Simulation summary

- rhombohedral AlCl3 (R-3), under an applied pressure of 3 GPa: CHGNet 0.3.0+D3(BJ) (machine-learned potential) (remark: without LO-TO splitting) highest phonon wavenumber at q = 0 (without LO–TO splitting) 358 cm⁻¹